Computed values

| Compound | Space group | Functional | Atomic volume [Å³/atom] |
|---|---|---|---|
| NiHoSi | Pnma, no. 62 | r2SCAN meta-GGA | 16.6 |